formula; method; length of the newly formed W–N bond in the first product [Å]; first-product Mayer bond order for the newly created W–N bond; q_Hirshfeld(W) in product 1 [e]; length of the newly formed H–Br bond in the second product [Å]; MBO of the newly formed H–Br bond in product 2
protonolysis reaction W(NH2)2Br3(g) + NH3(g) → W(NH2)3Br2(g) + HBr(g); ωB97X-D3(BJ); 1.94; 1.28; 0.57; 1.42; 0.99